Calculated properties

In2GaAs2Sb [Pmm2] by r2SCAN → cell length a 4.311 Å, cell parameter along the b axis 4.329 Å, lattice parameter c 18.40 Å
Nb2SiC [P63/mmc] by r2SCAN → cell length a 3.233 Å, lattice parameter c 12.30 Å, calculated density 6.738 g cm⁻³, average nearest-neighbor distance ⟨d_NN⟩ 2.324 Å, mean separation ⟨d⟩ between silicon and its 12 closest neighbors 2.943 Å
Ta2WCN2 [P3m1], neutral N vacancy (next to 3 Ta and 3 W), 24-atom cell, from the pure elements by r2SCAN+rVV10 → defect formation enthalpy ΔH_f 4.87 eV
L12 PtNi3 [Pm-3m], Al substituting for Ni, 1 in 24 by r2SCAN → substitutional energy -1.81 eV
tetragonal silver gallium disulfide, Te_Ag center, 25% Te by revTPSS → net magnetic moment of the simulation cell (spin only) 1 Bohr magnetons, max. atomic spin moment m_s 0.355 Bohr magnetons
fcc neptunium dihydride by HSE06 (remark: not the ground state; doubtful: the cells may be in different spin or electronic states, so their differences needn't come from the stated change) → mean density of states in a window of roughly ±0.4 eV centred on E_F 0.413 states/eV per atom, spin polarization near the Fermi level 55.57 %, max. atomic spin moment m_s 2.822 Bohr magnetons
MgLaSn [I4/mmm], (100) surface, 9.1 Å film by r2SCAN → mean density of states in a window of roughly ±0.2 eV centred on E_F 0.668 states/eV per atom
Sc3Au2Al3Zn [Cm] by MACE-MPA-0 (machine-learned potential) (remark: doubtful: the cell and its end members may not have kept one structure) → ΔE_mix vs. C2/m Sc3Au2Zn4 and C2/m Sc3Au2Al4 -10.34 meV/atom
SnHgCu2Se3S [Cm, no. 8] by MACE-MPA-0 (machine-learned potential) → cell volume per atom 24.6 Å³/atom
TaNbC2 [P4/nmm] by PBEsol → theoretical VBM–CBM gap 0.00 eV
TaHf3S2Te6 [P2/m, no. 10] by HSE06+D3(BJ) → theoretical VBM–CBM gap 0.00 eV
(100) Mn2SrC2 surface [I4/mmm, no. 139], 5.3 Å film by PBEsol → net spin moment 0.48 μ_B/atom